TaRh3Co3Al (Amm2), +0.75% shear strain between [001] and [010]
functional: TPSS
DOS near E_F (about ±0.2 eV): 0.872 states/eV per atom